rhombohedral BiAlO3 (space group R3c) (+1% (11-20) biaxial strain) was studied in DD-r2SCANH, where its theoretical minimum direct energy gap equals 4.868 eV.